Simulation summary

InGaZnO4 in a low-density amorphous state at 5.24 g/cm³, O atom (bonded to 2 In, 1 Ga and 1 Zn; 2.76 Å from the defect) at an O vacancy (charge +2; the missing O was bonded to 1 In, 1 Ga and 2 Zn; nearest metals In at 2.3 Å, Zn at 2.4 Å, Zn at 2.5 Å, Ga at 2.8 Å and Zn at 3.4 Å); HSE06 on r²SCAN geometries (remark: such values missed their lab check; a learned potential made the glass); ¹⁷O QCC (C_Q) -2.96 MHz
amorphous indium gallium zinc oxide with an atomic ratio of In:Ga:Zn = 1:2:1, O atom (bonded to 3 In and 1 Zn; 3.91 Å from the defect) at interstitial H (charge -1; as H on metal; nearest metals In at 1.8 Å, Ga at 2.2 Å, Ga at 2.7 Å, Zn at 3.1 Å and In at 3.1 Å); HSE06 on r²SCAN geometries (remark: such values missed their lab check; a learned potential made the glass; usually not the lowest form at this charge); ¹⁷O QCC (C_Q) 2.38 MHz